DFT results

Calculations on a neutral Ru vacancy in B2 TiRu (space group Pm-3m) (32-atom cell) with WC yield an electronic density of states near the Fermi level (within about 0.4 eV) of 0.389 states/eV per atom.